Simulation summary

r2SCAN+U predicts that Li₅NiCl₈ in No. 65 has an electron mass (along a) of 2.5 m_e, an electron mass (along c) of 2.6 m_e and an electron mass (along b) of 18 m_e.
r2SCAN+rVV10 gives KTlZnCl₆ in No. 149 an electron mass (in the ab plane) of 1.0 m_e and an electron mass (along c) of 1.1 m_e.
DFT-r2SCAN gives AgAsOS in No. 4 an electron mass (along b) of 0.42 m_e, an electron mass (at 3° from the normal to the bc plane) of 0.65 m_e and an electron mass (at 3° from c) of 4.4 m_e.
DFT-r2SCAN gives AgZn2AlSe4 in I-42m an electron mass (in the ab plane) of 0.15 m_e and an electron mass (along c) of 0.15 m_e.
DFT-r2SCAN gives PrGeBO₅ in No. 144 an electron mass (in the ab plane) of 0.52 m_e and an electron mass (along c) of 0.59 m_e.
DFT-r2SCAN gives Sr₂ZnSnS₅ in No. 36 an electron mass (along a) of 0.23 m_e, an electron mass (along b) of 0.34 m_e and an electron mass (along c) of 0.39 m_e.
r2SCAN+rVV10 predicts that CsMnBi in No. 129 has an electron mass (in the ab plane) of 0.33 m_e and an electron mass (along c) of 1.3 m_e.
DFT-r2SCAN gives Na3AlS3 in P21/c an electron mass (along b) of 0.32 m_e, an electron mass (at 23° from [101]) of 0.33 m_e and an electron mass (at 18° from [10−1]) of 0.34 m_e.
r2SCAN+rVV10 gives NaCaTmBr6 in P-31c an electron mass (in the ab plane) of 1.0 m_e and an electron mass (along c) of 4.9 m_e.
r2SCAN+rVV10 gives C8H6N4O2 in P21/c an electron mass (at 2° from a) of 3.8 m_e, an electron mass (along b) of 10 m_e and an electron mass (at 2° from the normal to the ab plane) of 17 m_e.
DFT-r2SCAN gives Cs₂TiW₃O₁₂ in No. 166 an electron mass (in the ab plane) of 0.94 m_e and an electron mass (along c) of 6.9 m_e.
r2SCAN+U predicts that K3Mg2NiF9 in P-3m1 has an electron mass (in the ab plane) of 18 m_e.
r2SCAN+U predicts that Na₃Cr(CO₃)(PO₄) in No. 11 has an electron mass (along b) of 6.6 m_e and an electron mass (along c) of 11 m_e.
r2SCAN+rVV10 predicts that Ba4Te3Se in Pmmm has an electron mass (along b) of 0.40 m_e, an electron mass (along a) of 0.40 m_e and an electron mass (along c) of 0.41 m_e.
r2SCAN+rVV10 gives C₁₂H₈F₂N₂O₂ in No. 2 an electron mass (at 5° from [110]) of 2.9 m_e and an electron mass (at 14° from a) of 22 m_e.
r2SCAN+rVV10 predicts that Cs2PdBr4Cl2 in I4/mmm has an electron mass (in the ab plane) of 0.49 m_e and an electron mass (along c) of 1.4 m_e.
DFT-r2SCAN predicts that Li₄NCl in No. 166 has an electron mass (in the ab plane) of 0.50 m_e and an electron mass (along c) of 0.37 m_e.
r2SCAN+rVV10 gives RbCeZnSe₃ in No. 63 an electron mass (along c) of 7.4 m_e and an electron mass (along a) of 9.4 m_e.
r2SCAN+U+rVV10 predicts that Rb₂NaTiBr₆ in No. 12 has an electron mass (at 12° from c) of 2.1 m_e, an electron mass (at 12° from the normal to the bc plane) of 6.9 m_e and an electron mass (along b) of 12 m_e.
r2SCAN+rVV10 predicts that AuTeI in P21/c has an electron mass (along b) of 0.44 m_e, an electron mass (at 3° from [10−1]) of 0.62 m_e and an electron mass (at 4° from [101]) of 2.3 m_e.
r2SCAN+rVV10 gives C11H11NO3S2 in P-1 an electron mass (at 4° from b) of 3.0 m_e, an electron mass (at 14° from the normal to the bc plane) of 12 m_e and an electron mass (at 16° from the normal to the ab plane) of 34 m_e.
r2SCAN+rVV10 gives RbHg₅Br₁₁ in No. 12 an electron mass (at 4° from the normal to the ab plane) of 0.22 m_e, an electron mass (along b) of 0.53 m_e and an electron mass (at 4° from a) of 0.63 m_e.
r2SCAN+rVV10 predicts that Rb2CuBr4 in P4/mmm has an electron mass (in the ab plane) of 9.2 m_e.
DFT-r2SCAN predicts that double perovskite Pb₂MgTeO₆ in No. 148 has an electron mass (in the ab plane) of 0.69 m_e and an electron mass (along c) of 0.55 m_e.